First-principles data

bare Mo(110) against amorphous Si3N4 having 4.3 NH2 and 4.3 NH sites per nm², initial uptake of bis(acetylacetonato)dioxomolybdenum after the inhibitor acetic acid (100 Pa; a layer with a one-molecule gap in each cell wherever it stays), precursor at 10 Pa; transition-state theory on r2SCAN+rVV10 (no better than guessing on published processes) (remark: this method missed its lab check on sticking probabilities; first steps on ideal surfaces, not a film's selectivity; one patch of a glass that a learned potential made; the slab has a lower form; this approach missed its lab check on selectivity; uptake on Si3N4 may be too low); log10 of the ratio of the uptake rate on Mo(110) to that on Si3N4 at 150 °C: 11.9